Calculated properties

| Crystal | Space group | Theory | Bulk modulus [GPa] |
|---|---|---|---|
| intermetallic LaNiZn$_{2}$ | Cmcm | r2SCAN | 78 |
| Ta3Be2 | P4/mbm | r2SCAN | 195 |